First-principles data

ordered W1.5Mo0.5ReC3(10-10) (space group P-6)
functional: DFT-r2SCAN
surface energy per unit area: 3.73 J/m2

B1 Ge3 Hf5(0001) (space group P63/mcm)
functional: DFT-r2SCAN
surface energy per unit area: 2.04 J/m2

Ag1 Gd1 O6 Ti2(0 1 0) (space group Pmn21)
functional: DFT-r2SCAN
surface energy per unit area: 0.96 J/m2

Rh5 Si3(1 0 1) (space group Pbam)
functional: DFT-r2SCAN
surface energy per unit area: 2.04 J/m2

ordered W0.25Mo0.75Se0.5S1.5(01-12) (space group P3m1)
functional: r²SCAN+rVV10
remark: may be polar
surface energy per unit area: 1.54 J/m2

Ba2 Mo1 O5(1 2 0) (space group Pna21)
functional: DFT-r2SCAN
remark: perhaps lowered by a distortion
surface energy per unit area: 0.59 J/m2

calcite-type FeBO3 (space group R-3c), (10-14) surface
functional: r²SCAN+U
surface energy per unit area: 0.86 J/m2

AgInSiSe4 (space group I-4), (001) surface
functional: r²SCAN+rVV10
surface energy per unit area: 0.36 J/m2

C40 NbSi2 (space group P6222), (0001) surface
functional: DFT-PBEsol
surface energy per unit area: 2.51 J/m2

Mo2 Si6 Ta1(1 0 3) (space group I4/mmm)
functional: DFT-r2SCAN
surface energy per unit area: 2.27 J/m2

Ge1 Os1 Sc1(0001) (space group P-62m)
functional: DFT-r2SCAN
surface energy per unit area: 2.17 J/m2

Ba1 Ga1 Li1 P2(0 0 1) (space group I-4m2)
functional: DFT-r2SCAN
remark: may be polar
surface energy per unit area: 1.56 J/m2

B4 Mg3 O1(01-18) (space group R-3m)
functional: DFT-r2SCAN
surface energy per unit area: 1.62 J/m2

As2 Ba1 Be8 P4(1 0 5) (space group Immm)
functional: r²SCAN+rVV10
surface energy per unit area: 0.80 J/m2

Al6 Si2 Zn1(1 1 -2) (space group C2/m)
functional: r²SCAN+rVV10
surface energy per unit area: 1.00 J/m2

Zr3Rh2IrIn3 (space group P-6), (20-21) surface
functional: DFT (LDA)
surface energy per unit area: 1.80 J/m2

Be4 Cu3 Ni1(1 0 0) (space group I4/mmm), spin polarization neglected
functional: DFT-r2SCAN
surface energy per unit area: 2.04 J/m2

ordered AgHf0.5Ti0.5O5As(1 0 0) (space group Pna21)
functional: r²SCAN+rVV10
surface energy per unit area: 0.87 J/m2

Ag1 Ge1 O5 Sb1(2 0 1) (space group Pna21)
functional: r²SCAN+rVV10
remark: may be polar
surface energy per unit area: 1.20 J/m2

Au1 Bi2(0001) (space group P-3m1)
functional: r²SCAN+rVV10
surface energy per unit area: 0.49 J/m2

Bi1 Ca2 Mn1 Te4(1 2 1) (space group Imma)
functional: DFT-r2SCAN
surface energy per unit area: 0.42 J/m2

Ti2GaC MAX phase (space group P63/mmc), (10-10) surface
functional: DFT-r2SCAN
surface energy per unit area: 2.01 J/m2

Fe1 Mg1 O4 Sc1(10-11) (space group R3m)
functional: r²SCAN+U
surface energy per unit area: 1.21 J/m2

CsInHf7O16 (space group P1), (102) surface
functional: DFT-r2SCAN
surface energy per unit area: 1.01 J/m2

NiAs-type PtSb (space group P63/mmc), (10-10) surface
functional: DFT-r2SCAN
surface energy per unit area: 0.61 J/m2

Cr3Ga (space group Fm-3m), (110) surface
functional: DFT-r2SCAN
surface energy per unit area: 1.87 J/m2

Be1 Si2 Tc5(3 2 1) (space group I4/mcm)
functional: DFT-r2SCAN
surface energy per unit area: 2.67 J/m2

Zr2N2S (space group P-3m1), (0001) surface
functional: DFT-r2SCAN
surface energy per unit area: 1.14 J/m2

P1 Si1 Tc1 W1(0 0 1) (space group Pmm2)
functional: DFT-r2SCAN
surface energy per unit area: 2.21 J/m2

Al1 Cs1 S1 Se1(1 3 0) (space group Cc)
functional: DFT-r2SCAN
surface energy per unit area: 0.19 J/m2

MnCu3 (space group P4/mmm), (102) surface
functional: DFT-r2SCAN
surface energy per unit area: 1.58 J/m2

Cs1 Hf1 Mo1 N4 Rb1(1 1 0) (space group P213)
functional: DFT-r2SCAN
surface energy per unit area: 1.16 J/m2